ωB97X-D3(BJ) predicts that the insertion channel of the gas-phase SiH2 + IrH(CO)4 reaction leading to Ir(SiH3)(CO)4 has an Ir–H distance in the product (broken bond) of 3.29 Å, a product Mayer bond order for the broken iridium–hydrogen bond of 0.00, a distance between the newly bonded Ir and Si atoms in the product of 2.44 Å, a Mayer bond order between the newly bonded Ir and Si atoms in the product of 0.76, a distance between the newly bonded Si and H atoms in the product of 1.49 Å and a Mayer bond order between the newly bonded Si and H atoms in the product of 0.95.
ωB97X-D3(BJ) predicts that gaseous IrH(PF3)2 (name: hydridobis(trifluorophosphine)iridium) has an interatomic distance d(Ir-H) of 1.538 Å, a distance from the iridium centre to a ligand phosphorus atom of 2.175 Å, a θ_H-Ir-P of 85 deg and an angle P-Ir-P of 141 deg.
ωB97X-D3(BJ) predicts that gaseous IrH(PF3)⁻ (doublet, anion of: hydrido(trifluorophosphine)iridium) has an interatomic distance d(Ir-H) of 1.718 Å, an interatomic distance d(Ir-P) of 2.090 Å and a θ_H-Ir-P of 180 deg.
ωB97X-D3(BJ) gives gaseous IrHCl⁺ (triplet, cation of: chlorohydridoiridium) an interatomic distance d(Ir-H) of 1.532 Å, an interatomic distance d(Ir-Cl) of 2.119 Å and a θ_Cl-Ir-H of 92 deg.
ωB97X-D3(BJ) gives gaseous IrHCl⁻ (triplet, anion of: chlorohydridoiridium) an interatomic distance d(Ir-H) of 1.650 Å, an interatomic distance d(Ir-Cl) of 2.353 Å and a θ_Cl-Ir-H of 180 deg.
ωB97X-D3(BJ) predicts that gaseous IrH(PF3)4⁻ (doublet, anion of: hydridotetrakis(trifluorophosphine)iridium) has an interatomic distance d(Ir-H) of 1.641 Å, a shortest Ir–P bond length (central atom to ligand) of 2.185 Å, a largest Ir–P separation between centre and ligand of 2.356 Å, a θ_min(H–Ir–P) of 85 deg, a widest H–Ir–P angle of 180 deg and a θ_min(P–Ir–P) of 93 deg.